First-principles data

Within r2SCAN, Mg3SbBi in P3m1 (biaxial ε∥ = +0.8%, (0001) plane) (remark: doubtful: the k-points may have missed a band edge, or a crossing of bands) is found to have a calculated band gap Eg of 0.42 eV.